DFT results

Within r2SCAN+D4, Al₂PAs (R3m, no. 160) (remark: doubtful: it includes the strain energy of another functional's geometry) is found to have a heat of formation of -0.7 eV/atom.

Within PBEsol, zirconium scandium boride (Zr₂ScB₆) (R3̄m, no. 166) is found to have a heat of formation of -1.0 eV/atom.

Within PET-MAD-S 1.6 (machine-learned potential), SrMg₂Bi₂ intermetallic (P3̄m1, no. 164) is found to have a heat of formation of -0.8 eV/atom.

Mg₆SbAs₃ (Cm, no. 8) was studied in optB88-vdW, where its heat of formation equals -0.6 eV/atom.